DFT results

- Ag impurity at the Σ7 (213̄0)[0001] symmetric tilt grain boundary in hexagonal close-packed Ru, one solute atom per 0.61 nm²: RPBE (remark: the same calculation in r2SCAN missed its lab check) E_seg at the most favorable segregation site, relative to a substitutional site in bulk Ru (negative if bound) -1.47 eV